| compound | symmetry | system | functional | remark | relative lowering of the 300 K lattice thermal conductivity [%] | additional thermal resistivity at 300 K [m K/kW] |
|---|---|---|---|---|---|---|
| cubic BP | - | interstitial F (F_i), defects of charge +1 at 1 × 10²⁰ cm⁻³, no scattering by free electrons or holes | r2SCAN + T-matrix and Boltzmann transport | this method missed its lab check on dopants that give free carriers; rough, as an atom is too loosely held to be harmonic; its structure depends on the supercell's size | 48 | 2.0 |
| 4H-SiC | - | W atom occupying a Si lattice site (W_Si), 4H polytype, quasi-cubic Si site, charge q = 0, spin moment 2 μB, defect density 1 × 10²⁰ cm⁻³, orientational average | HSE06 (partly with r2SCAN force constants) + T-matrix and Boltzmann transport | the same calculation in r2SCAN missed its lab check; leaves out scattering by the defect's spin or reorientation; from a small supercell, whose images affect the defect strongly | 70 | 5.0 |
| MgO | Fm-3m | Co on Mg's site, charge +1, no free-carrier scattering, 1e20 defects/cm³ | r2SCAN + T-matrix and Boltzmann transport | this method missed its lab check on dopants that give free carriers; the defect's scattering is probably a little low | 12 | 2.6 |
| C | Fd-3m | Ag at a substitutional site (Ag_C), charge state 0, 3 unpaired spins, defect concentration 1e20 cm⁻³ | HSE06 (partly with r2SCAN force constants) + T-matrix and Boltzmann transport | the same calculation in r2SCAN missed its lab check; leaves out scattering by the defect's spin or reorientation; from a small supercell, whose images affect the defect strongly | 79 | 1.4 |
| zincblende Ge0.5Si0.5 | - | Hf atom occupying a Ge lattice site (Hf_Ge), ordered structure, neutral charge state, off-center Hf, defect concentration 1×10²⁰ cm⁻³ | PBEsol (partly with r2SCAN force constants) + T-matrix and Boltzmann transport | the same calculation in r2SCAN missed its lab check; from a small supercell, whose images affect the defect strongly; the real, disordered material conducts heat much less well | 73 | 24 |
| zinc-blende GaP | F-43m | interstitial Zn, charge +2, no free-carrier scattering, 1e20 defects/cm³ | HSE06 (partly with r2SCAN force constants) + T-matrix and Boltzmann transport | the same calculation in r2SCAN missed its lab check on dopants that give free carriers; the defect's scattering is probably a little low | 63 | 15 |
| zincblende BN | - | Sb atom occupying a B lattice site (Sb_B), neutral charge state, defect density 1×10²⁰ cm⁻³ | r2SCAN + T-matrix and Boltzmann transport | this method missed its lab check | 75 | 3.6 |
| zinc-blende InAs | F-43m | Sc on In's site, neutral, 1e20 defects/cm³ | HSE06 (partly with r2SCAN force constants) + T-matrix and Boltzmann transport | the same calculation in r2SCAN missed its lab check | 38 | 22 |
| Si | - | N at a substitutional site (N_Si), defects of charge +1 at 1 × 10²⁰ cm⁻³, no scattering by free electrons or holes | r2SCAN + T-matrix and Boltzmann transport | this method missed its lab check on dopants that give free carriers | 26 | 2.1 |
| alpha-Al2O3 | R-3c | In atom occupying an Al lattice site (In_Al), q = -2, In relaxed off-site, no electron–phonon scattering, defect density 1e20 cm⁻³, isotropic average | PBEsol (partly with r2SCAN force constants) + T-matrix and Boltzmann transport | the same calculation in r2SCAN missed its lab check on dopants that give free carriers; the defect's scattering is probably a little low; may not be converged in the phonon mesh | 35 | 15 |
| zinc-blende GaAs | F-43m | Ge on Ga's site, charge +1, no free-carrier scattering, 1e20 defects/cm³ | PBEsol (partly with r2SCAN force constants) + T-matrix and Boltzmann transport | the same calculation in r2SCAN missed its lab check on dopants that give free carriers; the defect's scattering is probably a little low | 4.9 | 1.4 |
| alpha-Ga2O3 | R-3c | Zr atom occupying a Ga lattice site (Zr_Ga), charge state +1, free-carrier scattering neglected, defect concentration 1 × 10²⁰ cm⁻³, directionally averaged | HSE06 (partly with r2SCAN force constants) + T-matrix and Boltzmann transport | the same calculation in r2SCAN missed its lab check on dopants that give free carriers; the defect's scattering is probably a little low | 6.3 | 4.6 |